First-principles data

formula	space group	system	functional	remark	result	measured
In2MnBa2O6	I4/mmm	-	PBE+U	-	maximum spin magnetic moment on a single atom 4.150 Bohr magnetons	-
GdYO3	P3m1	+2% strain applied along the [1-100] axis	DFT (PBE)	-	maximum spin magnetic moment on a single atom 6.879 Bohr magnetons	-
Al2TiYO6	I-42m	-	DFT (PBE)	-	maximum spin magnetic moment on a single atom 0.869 Bohr magnetons	-
SnVS4	P3m1	-	DFT (PBEsol)	-	maximum spin magnetic moment on a single atom 1.044 Bohr magnetons	-
ReMo3S7Se	P3m1	under biaxial strain of +2% in the (0001) plane, other dimensions fixed	PBE+D3(BJ)	-	maximum spin magnetic moment on a single atom 0.433 Bohr magnetons; total energy per atom referenced to zero strain 7.914 meV/atom; avg. in-plane stress (+ = tension) 3.932 GPa	-
AlFeBi2O6	R3	under biaxial strain of +3% in the (0001) plane, other dimensions fixed	PBEsol0	not the ground state	maximum spin magnetic moment on a single atom 4.192 Bohr magnetons	-
HfNiO3	R-3	-	HSE06 hybrid DFT	-	maximum spin magnetic moment on a single atom 1.734 Bohr magnetons	-
FeS	I-4m2	-	HSE06 hybrid DFT	-	maximum spin magnetic moment on a single atom 3.153 Bohr magnetons	FeS (hexagonal): ordered moment = 4 μB (for Fe, neutron diffraction)